First-principles data

[DFT (PBEsol)] FrCs2K3Br6 (C2/m): volume = 41 Å³/atom
[evGW0@r2SCAN] MgHg2Te3 (Imm2), at 6 GPa: calculated band gap Eg = 1.6 eV
[DFT (PBEsol)] CaPdF6 (Fm-3m) (remark: doubtful): harmonic average of the effective mass of holes over crystal directions = 4.413 m0
[r2SCAN meta-GGA] rhombohedral HgIn4Sb4S (R3m, #160), -1% uniaxial strain along [1-100]: lowest Γ-point phonon frequency excluding acoustic modes (imaginary reported as negative) = 11.61 cm^-1
[DFT (PBEsol)] tetragonal ZnBiO2I (I4mm, #107): lowest Γ-point phonon frequency excluding acoustic modes (imaginary reported as negative) = 48.77 cm^-1, ⟨ε∞⟩ = 6.893, directionally averaged long-wavelength refractive index = 2.625, refractive index difference ne − no = -0.344
[DFT (PBEsol)] tetragonal MgCdSi2As4 (I-4, #82), +2.4% uniaxial strain along [110] (remark: doubtful): static relative permittivity = 14
[DFT (PBEsol)] tetragonal Mn2CoNi (I-4m2, #119) (remark: doubtful): net spin moment = 0.3 μB per atom
[DFT-LDA] rhombohedral Pb7S2Se2Te3 (R-3m, #166) (remark: doubtful): average electron effective mass = 0.13 m0